Computed values

Compound; Symmetry; Functional; Remark; net spin moment [μ_B/atom]; lab value
Ca2Mn2AsF5; I4mm; r2SCAN+U; -; 0.0; -
LiI; P63/mmc; r2SCAN+rVV10; -; 0.0; -
FeSnO2F2; Cmmm; r2SCAN+U; -; 0.0; -
Mn3Cu3As2N; P-62m; r2SCAN meta-GGA; -; 0.0; -
ordered CsKTe0.4Se0.6; I-4m2; DFT (PBE); -; 0.0; -
LiCr2O4; P21/c; r2SCAN meta-GGA; -; 0.0; -
L21 Au2MnAl; -; DFT (PBE); -; 1.0; saturation moment per atom 1.05 μB (L2_1)
Mn(HCO2)2; P21/c; r2SCAN+U+rVV10; -; 0.0; -
Li2Mn4CdP4; Pmm2; r2SCAN meta-GGA; -; 0.0; -
LuCuAl2; Cmcm; r2SCAN meta-GGA; -; 0.0; -
HfFe2Si2; Pbcm; r2SCAN meta-GGA; -; 0.0; -
Ni7Ga2O10; P-3m1; r2SCAN+U; the magnetic order is undecided; 0.1; -
AcBr3; R-3; r2SCAN+D4; -; 0.0; -
Tl2CdCoF6; P4/mmm; r2SCAN+U; -; 0.0; -
Sr2CuH6; I4/mmm; r2SCAN meta-GGA; -; 0.0; -
Ti2SnB; R3m; r2SCAN meta-GGA; -; 0.0; -